DFT results

Q: What does MACE-MPA-0+D3(BJ) (machine-learned potential) give for ScAuP2Se6 (No. 163)?
A: The lowest optical-branch frequency at the BZ center (negative for an imaginary mode) is -47.91 cm-1.

Task: estimate the r²SCAN result for Zr2Te (No. 194) (cell parameters taken from Ti2Te).
Answer: computed bandgap 0.00 eV

Q: What does GGA-PBEsol give for ordered ZnSn0.5Ge0.5N2 (No. 31) (+2.25% (010) biaxial strain, out-of-plane dimension fixed)?
A: The directional harmonic mean hole mass ⟨1/mh*⟩⁻¹ is 0.213 mₑ, the energy difference ΔE with respect to the unstrained lattice is 14.22 meV atom⁻¹ and the mean biaxial stress (tension positive) is 8.042 GPa.

Task: estimate the SevenNet-l3i5+D3(BJ) (machine-learned potential) result for C12H10Cl2ZnN2O4 (No. 2).
Answer: atomic volume 9.8 Å^3/atom